We ran GGA-PBEsol on Rb2NaNF6 in Fm-3m (remark: doubtful) and found that its hole conductivity effective mass (directional harmonic mean) is 6.162 m₀.